{"compound": "a free-standing (101) film of 8 cation layers cut from polar orthorhombic (Pca21) HfO2", "system": "polar axis c, with 1 × (Cl⁻ added on the positive face and H⁺ added on the negative face) per 36 Å² cell", "method": "one-shot HSE06 on r2SCAN+rVV10 orbitals and geometries", "remark": "not checked against measurements; sensitive to the arrangement of H; the k-mesh can miss a band edge", "ionisation energy (polarization's positive face) [eV]": 8.08, "ionisation energy (polarization's negative face) [eV]": 6.70, "electron affinity (polarization's positive face) [eV]": 2.76, "electron affinity (polarization's negative face) [eV]": 1.38, "calculated band gap (counting any surface states) [eV]": 5.32}
{"compound": "isolated slab with 6 metal-atom layers built from bulk ferroelectric Pca21 ZrO2 in the (001) orientation", "system": "polarization along c, per 27 Å² cell: 1 H2O on each side, 1 H⁺ removed from the positive side and added to the negative side", "method": "HSE06 on r2SCAN+rVV10 geometries", "remark": "not checked against measurements; sensitive to the arrangement of H; the k-mesh can miss a band edge", "ionisation energy (polarization's positive face) [eV]": 7.58, "ionisation energy (polarization's negative face) [eV]": 6.58, "electron affinity (polarization's positive face) [eV]": 2.37, "electron affinity (polarization's negative face) [eV]": 1.36, "calculated band gap (counting any surface states) [eV]": 5.22}